Relaxed structures from a DFT study of a free-standing 1.37 nm thick (112) film of Al3Ti (I4/mmm); D022 structure, 6 atomic layers

They can include metastable forms, forms that only their symmetry keeps from distorting, and reference structures, such as a clean host or a free molecule. Many lattices were held, and may come from another functional.

A film (18 Al and 6 Ti atoms), relaxed in PBEsol:
24
Lattice="5.0601 0 0 0 5.4055 0 0 0 26.4" pbc="T T F"
Al 2.787 0 7.386
Al 0.364 1.393 7.494
Al 0.364 4.013 7.494
Ti 2.938 2.703 7.59
Ti 4.345 0 9.72
Al 1.832 1.357 9.768
Al 4.382 2.703 9.816
Al 1.832 4.049 9.768
Al 0.727 0 12.036
Al 3.262 1.353 12.058
Ti 0.739 2.703 12.09
Al 3.262 4.053 12.058
Ti 2.163 0 14.31
Al 4.7 1.35 14.342
Al 4.7 4.056 14.342
Al 2.175 2.703 14.364
Al 3.58 0 16.584
Al 1.07 1.346 16.632
Al 1.07 4.06 16.632
Ti 3.618 2.703 16.68
Ti 5.025 0 18.81
Al 2.538 1.31 18.906
Al 2.538 4.095 18.906
Al 0.115 2.703 19.014

A film (18 Al and 6 Ti atoms), relaxed in r2SCAN:
24
Lattice="5.0601 0 0 0 5.4055 0 0 0 26.4" pbc="T T F"
Al 2.773 0 7.386
Al 0.366 1.395 7.497
Al 0.366 4.011 7.497
Ti 2.936 2.703 7.574
Ti 4.339 0 9.72
Al 1.827 1.357 9.767
Al 4.382 2.703 9.814
Al 1.827 4.049 9.767
Al 0.727 0 12.035
Al 3.263 1.352 12.056
Ti 0.738 2.703 12.09
Al 3.263 4.053 12.056
Ti 2.164 0 14.31
Al 4.699 1.35 14.344
Al 4.699 4.055 14.344
Al 2.175 2.703 14.365
Al 3.58 0 16.586
Al 1.075 1.346 16.633
Al 1.075 4.059 16.633
Ti 3.623 2.703 16.68
Ti 5.026 0 18.826
Al 2.536 1.308 18.903
Al 2.536 4.097 18.903
Al 0.129 2.703 19.014

A film (18 Al and 6 Ti atoms, net moment 2.2 μB), relaxed in r2SCAN:
24
Lattice="5.0601 0 0 0 5.4055 0 0 0 26.4" pbc="T T F"
Al 2.721 0 7.416
Al 0.343 1.395 7.497
Al 0.343 4.01 7.497
Ti 2.916 2.703 7.564
Ti 4.328 0 9.716
Al 1.814 1.359 9.771
Al 4.365 2.703 9.816
Al 1.814 4.046 9.771
Al 0.721 0 12.037
Al 3.259 1.353 12.056
Ti 0.734 2.703 12.091
Al 3.259 4.053 12.056
Ti 2.168 0 14.309
Al 4.704 1.35 14.345
Al 4.704 4.055 14.345
Al 2.181 2.703 14.363
Al 3.597 0 16.584
Al 1.088 1.343 16.629
Al 1.088 4.062 16.629
Ti 3.634 2.703 16.684
Ti 5.046 0 18.836
Al 2.559 1.307 18.903
Al 2.559 4.098 18.903
Al 0.182 2.703 18.984
